Computed values

r2SCAN+rVV10 run on α-cristobalite SiO2(101), θ(F) = 4.9 nm⁻², top Si atom (originally bonded to 3 O and 1 F) carrying 1 tfac (the surface has 1 F fewer; tfac = trifluoroacetylacetonate), surface area of 1.63 nm² per cell finished: Bader charge on Si = 3.36 e, total Bader charge of the ligands = -0.82 e, outward shift of the Si atom = 0.17 Å, bond length from the Si atom to its nearest bonded surface atom = 1.63 Å, remaining surface coordination of the Si atom, ligands excluded = 3